DFT results

Formula; Symmetry; Theory; Result
SrRuGa; P4/nmm; r2SCAN; "Sr 4d partial density of states at the Fermi level per eV per Sr atom 0.39; Ru 4d partial density of states at the Fermi level per eV per Ru atom 0.69; Ga 4s partial density of states at the Fermi level per eV per Ga atom 0.043; Ga 4p partial density of states at the Fermi level per eV per Ga atom 0.40"
Pd2CuAl3; P4/mmm; r2SCAN; "Pd 4d partial density of states at the Fermi level per eV per Pd atom 0.18; Cu 3d partial density of states at the Fermi level per eV per Cu atom 0.062; Al 3p partial density of states at the Fermi level per eV per Al atom 0.27"
CaPdAuBi; F-43m; r2SCAN; "Ca 3d partial density of states at the Fermi level per eV per Ca atom 0.32; Pd 4d partial density of states at the Fermi level per eV per Pd atom 0.17; Au 5d partial density of states at the Fermi level per eV per Au atom 0.068; Bi 6s partial density of states at the Fermi level per eV per Bi atom 0.021; Bi 6p partial density of states at the Fermi level per eV per Bi atom 0.41"
Sc3NbAl8; R3m; r2SCAN; "Sc 3d partial density of states at the Fermi level per eV per Sc atom 0.75; Nb 4d partial density of states at the Fermi level per eV per Nb atom 1.05; Al 3p partial density of states at the Fermi level per eV per Al atom 0.11"
VNiPt4; Cmmm; r2SCAN; "V 3d partial density of states at the Fermi level per eV per V atom 1.14; Ni 3d partial density of states at the Fermi level per eV per Ni atom 1.50; Pt 5d partial density of states at the Fermi level per eV per Pt atom 0.58"
Nb5Te8; P312; r2SCAN+rVV10; "Nb 4d partial density of states at the Fermi level per eV per Nb atom 0.59; Te 5s partial density of states at the Fermi level per eV per Te atom 0.008; Te 5p partial density of states at the Fermi level per eV per Te atom 0.11"
MgHf2CoIr2Al2; P-4m2; r2SCAN; "Hf 5d partial density of states at the Fermi level per eV per Hf atom 0.56; Co 3d partial density of states at the Fermi level per eV per Co atom 0.44; Ir 5d partial density of states at the Fermi level per eV per Ir atom 0.25; Al 3p partial density of states at the Fermi level per eV per Al atom 0.26"
V2WCr; Immm; r2SCAN; "V 3d partial density of states at the Fermi level per eV per V atom 1.10; W 5d partial density of states at the Fermi level per eV per W atom 0.47; Cr 3d partial density of states at the Fermi level per eV per Cr atom 0.67"
BaIn7; P4/mmm; r2SCAN; "Ba 5d partial density of states at the Fermi level per eV per Ba atom 0.25; In 5s partial density of states at the Fermi level per eV per In atom 0.075; In 5p partial density of states at the Fermi level per eV per In atom 0.24"
V3Co5; Cmmm; r2SCAN; "V 3d partial density of states at the Fermi level per eV per V atom 1.08; Co 3d partial density of states at the Fermi level per eV per Co atom 0.59"
LaTaCo; P4/nmm; r2SCAN; "La 5d partial density of states at the Fermi level per eV per La atom 0.75; La 4f partial density of states at the Fermi level per eV per La atom 0.10; Ta 5d partial density of states at the Fermi level per eV per Ta atom 0.65; Co 3d partial density of states at the Fermi level per eV per Co atom 0.41"
AuZn2Ga8; C2/m; r2SCAN; "Au 5d partial density of states at the Fermi level per eV per Au atom 0.076; Zn 3d partial density of states at the Fermi level per eV per Zn atom 0.008; Ga 4s partial density of states at the Fermi level per eV per Ga atom 0.074; Ga 4p partial density of states at the Fermi level per eV per Ga atom 0.26"